Within r2SCAN, a neutral In vacancy (site 2 of 3) in Sc₃In₃Ga₂N₈ in Cm, monoclinic (48-atom simulation cell) (remark: doubtful: the moment doesn't fit the electron count, so bands are partly filled on this k-mesh) is found to have a net magnetic moment of the simulation cell (spin only) of 2.408 μB and a largest local magnetic moment (spin contribution) of 0.471 μB.

A (100)-oriented surface of La₅P₄S in I4/mmm, tetragonal (thickness t = 8.4 Å) was studied in r²SCAN-L (remark: doubtful), where its DOS within ~0.2 eV of EF equals 0.368 states/eV per atom.

C substituting for N (next to 1 Mg, 2 Sc and 1 Sn) in MgScSnN3 in Cc (1 in 24) was studied in BEEF-vdW (remark: doubtful), where its calculated largest eigenvalue gap in the neighborhood of the Fermi level equals 1.345 eV.

K2NaBi in P63/mmc was studied in MS0 (remark: doubtful: the gap is so narrow that the bands may be inverted), where its directionally averaged hole effective mass (harmonic mean) equals 0.573 m_e.